DFT results

crystal  symmetry  case  functional  computed band gap [eV]
CS2  Cmce  at 2 GPa  QSGW  5.18
Ge4SeTe3  Cm  -  r2SCAN  0.45
Nb8Pt  Fmmm  -  PBEsol  0.00
γ-tungsten oxide (W18O49)  -  +1.5% biaxial strain in the (001) plane, other dimensions held  HSE12  0.00